Simulation summary

| compound | system | theory | remark | result |
|---|---|---|---|---|
| 4H-SiC slab with SiO2-covered polar surfaces | Si atom (bonded to 4 C at 1.81 to 1.94 Å; bonded to the added C; 3.3 Å into the 4H-SiC from the interface at the Si face (0001) of 4H-SiC) at interstitial C (charge 0; spin moment 2 μB; 4.2 Å into the 4H-SiC from the interface at the Si face (0001) of 4H-SiC) in a stack | r²SCAN ΔSCF on HSE06 geometries | atoms' shifts narrowly missed their lab check; one small model of the interface; the mean of any spin-split line; the frozen core made Si's shifts 12% too large in test molecules | ΔEB(Si 2p) relative to the mean EB inside the 4H-SiC without the defect -0.17 eV |
| amorphous InGaZnO_x (In/Ga/Zn molar ratio 3/1/2) | Zn atom (bonded to 4 O; 2.32 Å from the defect) at interstitial H (charge +1; as a hydroxyl; nearest metals Zn at 2.3 Å, Zn at 2.4 Å, In at 2.6 Å, In at 2.6 Å and In at 2.8 Å) | LAK on r²SCAN geometries | such values missed their lab check; a learned potential made the glass | QCC C_Q for Zn-67 -12.6 MHz |